Relaxed structures from a DFT study of Sr on Ga's site in Ga2O3 (C2/m)

They can include metastable forms and reference structures, such as a clean host or a free molecule. Learned potentials proposed many of the starting structures, and made any amorphous part.

A periodic cell (Ga67O102Sr, charge -1), relaxed in HSE06:
170
Lattice="-3.3507 -4.5598 -11.2842 -1.3888 -12.1593 5.641 -10.8679 6.0797 -5.6454" pbc="T T T"
Ga -13.511 1.514 -15.266
O -13.046 -4.574 -13.507
O -13.071 -1.523 -13.498
O -13.042 1.528 -13.493
Ga -10.184 -3.061 -12.955
Ga -10.181 -0.021 -12.956
O -9.179 -4.571 -12.682
O -9.205 -1.545 -12.655
Ga -13.399 -6.092 -12.346
Ga -13.406 -3.051 -12.35
Ga -13.4 0.004 -12.336
O -11.503 -6.1 -11.664
O -5.375 -4.56 -11.656
O -11.535 -3.038 -11.671
O -11.527 -0.013 -11.656
O -7.422 -6.077 -10.957
O -13.556 -7.606 -10.944
O -13.575 -4.56 -10.95
O -7.44 -3.058 -10.913
O -13.585 -1.521 -10.936
Ga -11.702 -10.672 -10.27
Ga -11.702 -4.537 -10.275
Ga -5.518 -3.033 -10.253
Ga -11.697 -1.51 -10.251
Ga -11.663 -7.604 -10.237
Ga -5.542 -6.081 -10.224
Ga -11.702 1.523 -10.233
O -9.808 -4.513 -9.999
O -3.626 -6.087 -9.92
O -9.789 -1.511 -9.923
O -9.798 1.509 -9.912
O -9.727 -7.602 -9.773
Ga -8.777 -9.204 -9.686
Ga -8.778 -6 -9.691
Ga -8.793 -3.027 -9.618
Ga -8.79 0.002 -9.633
O -12.049 -12.183 -9.087
O -12.081 -9.16 -9.148
O -12.081 -6.047 -9.15
O -5.804 -4.539 -9.109
O -12.047 -3.025 -9.095
O -5.872 -1.523 -9.084
O -12.05 0.004 -9.089
O -12.021 3.053 -9.074
O -5.893 -7.599 -9.048
O -8.136 -9.524 -8.038
O -8.136 -5.682 -8.043
O -8.344 -2.941 -7.852
O -8.33 0.03 -7.858
O -8.348 -12.263 -7.839
Ga -11.725 -9.181 -7.354
Ga -11.724 -6.025 -7.355
Ga -5.448 -10.656 -7.315
Ga -5.372 -7.602 -7.271
Ga -5.452 -4.554 -7.319
Ga -11.574 -3.026 -7.321
Ga -5.441 -1.515 -7.309
Ga -11.58 0.011 -7.319
Ga -11.567 3.044 -7.302
O -10.956 -7.603 -7.078
O -10.614 -4.567 -7.056
O -4.437 -12.171 -7.027
O -10.615 -10.637 -7.049
O -4.428 -9.152 -7.037
O -4.425 -6.052 -7.035
O -4.451 -3.032 -7.02
O -10.594 -1.503 -7.029
O -10.586 1.522 -7.021
O -10.574 4.558 -7.023
Sr -8.708 -7.603 -6.904
Ga -8.677 -13.729 -6.666
Ga -8.663 -10.726 -6.688
Ga -8.664 -4.479 -6.697
Ga -2.567 -3.043 -6.669
Ga -8.679 -1.472 -6.686
Ga -8.671 1.533 -6.695
O -6.762 -13.708 -6
O -6.739 -10.709 -5.988
O -12.968 -9.165 -5.972
O -12.965 -6.031 -5.97
O -6.742 -4.5 -5.996
O -6.772 -1.491 -6.008
O -6.776 1.521 -6.006
O -6.563 -7.605 -5.867
O -8.831 -12.217 -5.278
O -2.722 -4.57 -5.278
O -8.829 -2.99 -5.294
O -2.703 -1.515 -5.273
O -8.836 0.012 -5.288
O -8.83 3.03 -5.29
O -8.791 -9.344 -5.203
O -8.792 -5.862 -5.206
Ga -6.913 -12.165 -4.595
Ga -6.927 -9.133 -4.587
Ga -13.046 -7.599 -4.605
Ga -6.934 -6.075 -4.589
Ga -6.927 -3.036 -4.611
Ga -6.939 -0.002 -4.605
Ga -6.949 3.028 -4.603
O -4.992 -15.195 -4.277
O -4.995 -12.181 -4.257
O -11.116 -7.6 -4.297
O -11.179 -4.549 -4.272
O -5.018 -3.022 -4.26
O -11.147 -1.53 -4.293
O -5.031 0.003 -4.265
O -11.152 1.522 -4.282
O -5.01 -9.146 -4.225
O -5.022 -6.068 -4.227
Ga -3.999 -13.688 -3.97
Ga -4.02 -10.656 -3.97
Ga -10.159 -9.149 -3.993
Ga -4.054 -7.603 -3.985
Ga -10.156 -6.052 -3.991
Ga -4.047 -4.55 -3.975
Ga -10.164 -3.047 -3.997
Ga -4.033 -1.509 -3.977
Ga -10.18 -0.006 -3.988
Ga -10.16 3.035 -3.989
O -7.227 -10.668 -3.417
O -7.318 -7.603 -3.423
O -7.23 -4.53 -3.426
O -7.276 -1.522 -3.449
O -7.294 1.508 -3.444
O -3.559 -13.682 -2.187
O -3.568 -10.65 -2.189
O -9.727 -9.121 -2.21
O -3.582 -7.603 -2.207
O -9.715 -6.072 -2.209
O -3.565 -4.55 -2.209
O -9.703 -3.046 -2.224
O -3.564 -1.527 -2.212
O -3.582 1.494 -2.201
Ga -6.826 -7.595 -1.665
Ga -6.804 -4.554 -1.661
Ga -6.82 -1.529 -1.68
Ga -6.812 -10.638 -1.649
O -5.835 -12.164 -1.354
O -5.835 -9.112 -1.36
O -5.825 -6.08 -1.381
O -11.956 -4.562 -1.384
O -5.827 -3.033 -1.324
Ga -10.056 -7.598 -1.071
Ga -3.913 -6.081 -1.06
Ga -10.045 -4.556 -1.056
Ga -3.906 -3.041 -1.052
Ga -3.911 -0.016 -1.051
Ga -3.948 -12.159 -1.021
Ga -3.928 -9.115 -1.042
O -2.043 -9.107 -0.367
O -8.179 -7.613 -0.38
O -2.04 -6.078 -0.375
O -8.148 -4.55 -0.373
O -2.027 -3.037 -0.345
O -10.226 -6.098 0.337
O -4.076 -4.56 0.328
O -4.113 -10.615 0.376
O -4.092 -7.593 0.372
Ga -2.192 -7.61 1.031
Ga -2.218 -10.636 1.058
Ga -2.202 -4.561 1.062
O -6.458 -6.131 1.297
O -6.437 -9.126 1.372
Ga -5.444 -10.633 1.673
Ga -5.434 -7.612 1.674
O -2.536 -12.169 2.209
O -2.548 -9.119 2.207
O -2.461 -6.103 2.179
Ga -2.076 -12.159 3.978
Ga -2.08 -9.125 3.979
